compound, symmetry, theory, remark, electron effective mass [m0]
LiRhS2, P-3m1, HLE17, doubtful, 0.46
BeCdGe2As4, I-4, r2SCAN, -, 0.21
BaCaTi2O6, R3, AK13, doubtful, 5.20
Lu3AuO6, P-1, rev-vdW-DF2, -, 1.62
InGa4PAs4, R3m, HSEsol, -, 0.07
Pb4S2SeTe, I-4m2, HISS, -, 0.17
SrCaNI, R3m, BLYP+D3(BJ), -, 0.53
NaCuZnSnSe4, I-4, r2SCAN, -, 0.11
FrK4Br5, Immm, r2SCAN, -, 0.38
Be4Zn4S7Se, P3m1, PBEsol, -, 0.40
Y3TaSe7, Cmcm, r2SCAN+D3(BJ), doubtful, 0.50
CaLi2SiSTe3, Cm, mBEEF, doubtful: it relaxed to a cell whose proportions differ from the given one's by over 8%, 0.45
Na6S2Se, I4/mmm, HSE06, -, 0.29
CoNiVSi3, I2_12_12_1, HSE06, -, 0.84
AgGaC4P2N2, Cmm2, r2SCAN, -, 1.67
half-Heusler VCoSn, F-43m, TASK, -, 0.49